{"compound": "Ca/Si co-substituted wurtzite GaN with cation-site fractions of 16.7% Ca and 16.7% Si", "system": "(0001)-oriented film at -2% biaxial strain, single Ga₃₂Ca₈Si₈N₄₈ special quasirandom structure, monodomain", "method": "GGA-PBEsol", "remark": "not checked against measurements; functionals disagree widely", "e33 [C m⁻²]": 0.39}
{"compound": "Zn/Hf co-substituted wurtzite GaN with cation-site fractions of 12.5% Zn and 12.5% Hf", "system": "unstressed single-domain crystal, disorder represented by a single Ga₃₆Zn₆Hf₆N₄₈ quasirandom cell", "method": "GGA-PBEsol", "remark": "not checked against measurements", "e33 [C m⁻²]": 1.44, "e31 [C m⁻²]": -0.56, "e15 [C m⁻²]": -0.26, "piezoelectric modulus e31,f of a laterally clamped film [C m⁻²]": -1.13}
{"compound": "Pca2_1 Hf₀.₅Zr₀.₅O₂:(La,Ga) with 3.12% La and 3.12% Ga on the cation sublattice and 1.56% charge-compensating V_O on the O sublattice", "system": "no applied stress, random alloy modelled by one Hf₁₅Zr₁₅LaGaO₆₃ SQS, single-domain, axis convention: 1 the longest axis, 3 parallel to P on the fluorite-referenced branch", "method": "r²SCAN", "remark": "not checked against measurements", "e33 [C m⁻²]": -1.46, "e31 [C m⁻²]": -1.65, "e32 [C m⁻²]": -1.71, "e15 [C m⁻²]": -0.23, "e24 [C m⁻²]": 0.55}
{"compound": "Hf-substituted wurtzite AlN (cation-site fraction 6.25%) with compensating cation vacancies (cation-site fraction 2.08%)", "system": "(0001)-oriented film at -2% biaxial strain, single Al₄₄Hf₃N₄₈ special quasirandom structure, monodomain", "method": "r2SCAN+rVV10", "remark": "not checked against measurements", "e33 [C m⁻²]": 1.28, "e31 [C m⁻²]": -0.67, "e15 [C m⁻²]": -0.47, "piezoelectric modulus e31,f of a laterally clamped film [C m⁻²]": -1.05}
{"compound": "HfO₂ in the polar orthorhombic (Pca2₁) phase with anion-site N (3.12%) and compensating vacancies on 1.56% of the O sites", "system": "monodomain (111) film under -2% biaxial epitaxial strain, Hf₃₂O₆₁N₂ cell, long axis along 1, polarization (relative to fluorite) along 3", "method": "GGA-PBEsol", "remark": "not checked against measurements", "e33 [C m⁻²]": -1.34, "e31 [C m⁻²]": -1.01, "e32 [C m⁻²]": -1.33, "e15 [C m⁻²]": -0.08, "e24 [C m⁻²]": 0.72}
{"compound": "wurtzite-type Al₀.₆₇Sc₀.₃₃N doped with magnesium on 2.08% of the cation sites and oxygen on 2.08% of the anion sites", "system": "unstressed single-domain crystal, disorder represented by a single Al₃₁Sc₁₆MgN₄₇O quasirandom cell", "method": "r2SCAN+rVV10", "remark": "not checked against measurements", "e33 [C m⁻²]": 2.65, "e31 [C m⁻²]": -0.78, "e15 [C m⁻²]": -0.24, "piezoelectric modulus e31,f of a laterally clamped film [C m⁻²]": -2.57}
{"compound": "polar orthorhombic ZrO₂ (space group Pca2_1) with 3.12% of the cations replaced by Ga and 1.56% of the anions replaced by F", "system": "no applied stress, random alloy modelled by one Zr₃₁GaO₆₃F SQS, single-domain, axis convention: 1 the longest axis, 3 parallel to P on the fluorite-referenced branch", "method": "r2SCAN+rVV10", "remark": "not checked against measurements", "e33 [C m⁻²]": -1.71, "e31 [C m⁻²]": -1.91, "e32 [C m⁻²]": -1.96, "e15 [C m⁻²]": -0.33, "e24 [C m⁻²]": 0.74}
{"compound": "La-substituted polar orthorhombic HfO₂ with La on 6.25% of cation sites and 1.56% of the O sites vacant to compensate it", "system": "(001) film, -3% biaxial strain, Hf₃₀La₂O₆₃ SQS cell, single domain, axis 1 = long axis, axis 3 ∥ P (fluorite reference)", "method": "DFT-LDA", "remark": "not checked against measurements; functionals disagree widely", "e33 [C m⁻²]": -0.50}
{"compound": "Pca2_1 Hf₀.₅Zr₀.₅O₂:(Al,Ce) with 6.25% Al and 3.12% Ce on the cation sublattice and 1.56% charge-compensating V_O on the O sublattice", "system": "no applied stress, random alloy modelled by one Zr₁₅Hf₁₄Al₂CeO₆₃ SQS, single-domain, axis convention: 1 the longest axis, 3 parallel to P on the fluorite-referenced branch", "method": "DFT-LDA", "remark": "not checked against measurements", "e33 [C m⁻²]": -2.13, "e31 [C m⁻²]": -0.95, "e32 [C m⁻²]": -1.81, "e15 [C m⁻²]": -0.02, "e24 [C m⁻²]": 0.97}
{"compound": "polar orthorhombic (Pca21) ZrO2 with Ge on 6.25% of the cation sites", "system": "(111) film at -2% biaxial strain, one quasi-random Zr30Ge2O64 cell, single domain, axis 1 the long one and 3 along the polarization as counted from fluorite", "method": "r2SCAN+rVV10", "remark": "not checked against measurements", "e33 [C m⁻²]": -2.97, "e31 [C m⁻²]": -2.14, "e32 [C m⁻²]": -3.06, "e15 [C m⁻²]": -0.29, "e24 [C m⁻²]": 1.08}
{"compound": "La-substituted wurtzite Al₀.₇₅Sc₀.₂₅N (8.33% cation-site substitution)", "system": "(0001)-oriented film at +1% biaxial strain, single Al₃₂Sc₁₂La₄N₄₈ special quasirandom structure, monodomain", "method": "r²SCAN", "remark": "not checked against measurements", "e33 [C m⁻²]": 2.42, "e31 [C m⁻²]": -0.59, "e15 [C m⁻²]": -0.35, "piezoelectric modulus e31,f of a laterally clamped film [C m⁻²]": -1.87}
{"compound": "polar orthorhombic (Pca21) HfO₂ with La on 6.25% of the cation sites and Ta on 6.25% of the cation sites", "system": "(001) film, -2% biaxial strain, Hf₂₈La₂Ta₂O₆₄ SQS cell, single domain, axis 1 = long axis, axis 3 ∥ P (fluorite reference)", "method": "r²SCAN", "remark": "not checked against measurements", "e33 [C m⁻²]": -0.79, "e31 [C m⁻²]": -1.17, "e32 [C m⁻²]": -1.32, "e15 [C m⁻²]": -0.06, "e24 [C m⁻²]": 0.85}
{"compound": "La-substituted wurtzite Al₀.₇₅Sc₀.₂₅N (16.7% cation-site substitution)", "system": "(0001)-oriented film at +1% biaxial strain, single Al₂₈Sc₁₂La₈N₄₈ special quasirandom structure, monodomain", "method": "r2SCAN+rVV10", "remark": "not checked against measurements", "e33 [C m⁻²]": 2.25, "e31 [C m⁻²]": -0.62, "e15 [C m⁻²]": -0.49, "piezoelectric modulus e31,f of a laterally clamped film [C m⁻²]": -1.88}
{"compound": "Cr-substituted polar orthorhombic HfO₂ with Cr on 18.8% of cation sites and 4.69% of the O sites vacant to compensate it", "system": "no applied stress, random alloy modelled by one Hf₂₆Cr₆O₆₁ SQS, single-domain, axis convention: 1 the longest axis, 3 parallel to P on the fluorite-referenced branch", "method": "r²SCAN", "remark": "not checked against measurements", "e33 [C m⁻²]": -1.72, "e31 [C m⁻²]": -1.28, "e32 [C m⁻²]": -1.24, "e15 [C m⁻²]": -0.30, "e24 [C m⁻²]": 0.36}
{"compound": "polar orthorhombic (Pca21) Hf0.5Zr0.5O2 with Ge on 3.12% of the cation sites and Ti on 3.12% of the cation sites", "system": "stress-free, one quasi-random Hf15Zr15GeTiO64 cell, single domain, axis 1 the long one and 3 along the polarization as counted from fluorite", "method": "GGA-PBEsol", "remark": "not checked against measurements", "e33 [C m⁻²]": -1.74, "e31 [C m⁻²]": -2.43, "e32 [C m⁻²]": -1.93, "e15 [C m⁻²]": -0.45, "e24 [C m⁻²]": 0.83}
{"compound": "Zn/Hf co-substituted wurtzite GaN with cation-site fractions of 16.7% Zn and 16.7% Hf", "system": "(0001)-oriented film at +2% biaxial strain, single Ga₃₂Zn₈Hf₈N₄₈ special quasirandom structure, monodomain", "method": "DFT-LDA", "remark": "not checked against measurements", "e33 [C m⁻²]": 2.41, "e31 [C m⁻²]": -0.38, "e15 [C m⁻²]": -0.19, "piezoelectric modulus e31,f of a laterally clamped film [C m⁻²]": -1.54}
{"compound": "Mg/Sn co-substituted wurtzite AlN with cation-site fractions of 25% Mg and 25% Sn", "system": "unstressed single-domain crystal, disorder represented by a single Al₂₄Mg₁₂Sn₁₂N₄₈ quasirandom cell", "method": "GGA-PBEsol", "remark": "not checked against measurements", "e33 [C m⁻²]": 1.60, "e31 [C m⁻²]": -0.64, "e15 [C m⁻²]": -0.41, "piezoelectric modulus e31,f of a laterally clamped film [C m⁻²]": -1.21}
{"compound": "wurtzite Al₀.₈₃Sc₀.₁₇N doped with O (6.25% of anion sites), charge-compensated by cation vacancies (2.08% of cation sites)", "system": "unstressed single-domain crystal, disorder represented by a single Al₃₉Sc₈N₄₅O₃ quasirandom cell", "method": "r2SCAN+rVV10", "remark": "not checked against measurements", "e33 [C m⁻²]": 2.20, "e31 [C m⁻²]": -0.68, "e15 [C m⁻²]": -0.28, "piezoelectric modulus e31,f of a laterally clamped film [C m⁻²]": -1.68}
{"compound": "Pca2_1 ZrO₂:(La,Si) with 6.25% La and 3.12% Si on the cation sublattice and 1.56% charge-compensating V_O on the O sublattice", "system": "no applied stress, random alloy modelled by one Zr₂₉La₂SiO₆₃ SQS, single-domain, axis convention: 1 the longest axis, 3 parallel to P on the fluorite-referenced branch", "method": "HSE", "remark": "not checked against measurements; the polar phase is strongly distorted", "e33 [C m⁻²]": -1.03, "e31 [C m⁻²]": -1.51, "e32 [C m⁻²]": -1.54, "e15 [C m⁻²]": 0.06, "e24 [C m⁻²]": 0.96}
{"compound": "wurtzite-structure BeO", "system": "stress-free, single domain", "method": "HSE", "remark": "not checked against measurements", "e33 [C m⁻²]": 0.25, "e31 [C m⁻²]": -0.16, "e15 [C m⁻²]": -0.04, "piezoelectric modulus e31,f of a laterally clamped film [C m⁻²]": -0.21}
{"compound": "Ca-substituted polar orthorhombic ZrO₂ with Ca on 6.25% of cation sites and 3.12% of the O sites vacant to compensate it", "system": "no applied stress, random alloy modelled by one Zr₃₀Ca₂O₆₂ SQS, single-domain, axis convention: 1 the longest axis, 3 parallel to P on the fluorite-referenced branch", "method": "r2SCAN+rVV10", "remark": "not checked against measurements; the polar phase is strongly distorted", "e33 [C m⁻²]": 0.31, "e31 [C m⁻²]": 1.44, "e32 [C m⁻²]": -1.01, "e15 [C m⁻²]": 0.23, "e24 [C m⁻²]": 0.89}
{"compound": "La-substituted polar orthorhombic ZrO₂ with La on 6.25% of cation sites and 1.56% of the O sites vacant to compensate it", "system": "(111) film, 0% biaxial strain, Zr₃₀La₂O₆₃ SQS cell, single domain, axis 1 = long axis, axis 3 ∥ P (fluorite reference)", "method": "GGA-PBEsol", "remark": "not checked against measurements", "e33 [C m⁻²]": -1.52, "e31 [C m⁻²]": -1.47, "e32 [C m⁻²]": -1.75, "e15 [C m⁻²]": -0.28, "e24 [C m⁻²]": 0.73}
{"compound": "polar orthorhombic (Pca21) HfO2 with Mn on 6.25% of the cation sites and compensating vacancies on 3.12% of the O sites", "system": "stress-free, one quasi-random Hf30Mn2O62 cell, single domain, axis 1 the long one and 3 along the polarization as counted from fluorite", "method": "GGA-PBEsol", "remark": "not checked against measurements", "e33 [C m⁻²]": -1.15, "e31 [C m⁻²]": -1.38, "e32 [C m⁻²]": -1.36, "e15 [C m⁻²]": -0.20, "e24 [C m⁻²]": 0.56}
{"compound": "wurtzite GaN with Zn on 8.33% of the cation sites and Hf on 8.33% of the cation sites", "system": "stress-free, one quasi-random Ga40Zn4Hf4N48 cell, single domain", "method": "r2SCAN+rVV10", "remark": "not checked against measurements", "e33 [C m⁻²]": 1.19, "e31 [C m⁻²]": -0.51, "e15 [C m⁻²]": -0.29, "piezoelectric modulus e31,f of a laterally clamped film [C m⁻²]": -0.89}